DFT results

1. Bi12ZnO20 (No. 197): DFT (r2SCAN) (remark: with most of the surface rearranged) area-weighted mean surface energy from the Wulff construction 0.34 J m-2, particle flatness (Wulff model) 1, elongation of the equilibrium crystal shape 1, sphericity Ψ of the equilibrium particle shape 0.97, formation energy of a 5 nm nanoparticle -1.178 eV per atom
2. CsHf6N8 (No. 164): r²SCAN+rVV10 area-weighted mean surface energy from the Wulff construction 0.78 J m-2, surface area fraction of the dominant form on the equilibrium crystal shape 69 %, particle flatness (Wulff model) 4.54, elongation of the equilibrium crystal shape 1, sphericity Ψ of the equilibrium particle shape 0.64, formation energy of a 5 nm nanoparticle -1.643 eV per atom
3. MgHf2B3 (No. 164): DFT (r2SCAN) area-weighted mean surface energy from the Wulff construction 1.66 J m-2, surface area fraction of the dominant form on the equilibrium crystal shape 53 %, particle flatness (Wulff model) 2.55, elongation of the equilibrium crystal shape 1, sphericity Ψ of the equilibrium particle shape 0.81, formation energy of a 5 nm nanoparticle -0.585 eV per atom
4. CsPaO3 (No. 221): DFT (r2SCAN) area-weighted mean surface energy from the Wulff construction 0.81 J m-2, particle flatness (Wulff model) 1, elongation of the equilibrium crystal shape 1, sphericity Ψ of the equilibrium particle shape 0.94, formation energy of a 5 nm nanoparticle -3.186 eV per atom
5. Dion–Jacobson CsBa2Nb3O10: DFT (r2SCAN) area-weighted mean surface energy from the Wulff construction 0.49 J m-2, surface area fraction of the dominant form on the equilibrium crystal shape 62 %, particle flatness (Wulff model) 3.18, elongation of the equilibrium crystal shape 1, sphericity Ψ of the equilibrium particle shape 0.72, formation energy of a 5 nm nanoparticle -2.974 eV per atom
6. Ta8W11SnBi (No. 99): DFT (r2SCAN) area-weighted mean surface energy from the Wulff construction 0.66 J m-2, surface area fraction of the dominant form on the equilibrium crystal shape 83 %, particle flatness (Wulff model) 9.46, elongation of the equilibrium crystal shape 1, sphericity Ψ of the equilibrium particle shape 0.45
7. Mn6C3Sb2 (P42/m): DFT (r2SCAN) area-weighted mean surface energy from the Wulff construction 0.95 J m-2, surface area fraction of the dominant form on the equilibrium crystal shape 53 %, particle flatness (Wulff model) 1, elongation of the equilibrium crystal shape 1.16, sphericity Ψ of the equilibrium particle shape 0.90, formation energy of a 5 nm nanoparticle 0.070 eV per atom